Calculated properties

Compound & Space group & System & Method & Calculated minimum direct band gap [eV] & Strain-induced change in total energy [meV per atom] & Average in-plane stress (tensile positive) [GPa] \\
\hline
CsKNa$_2$Te$_2$ & P4mm & +2.4% isotropic strain within the (110) plane & HSE06 & 2.599 & 3.905 & 0.644 \\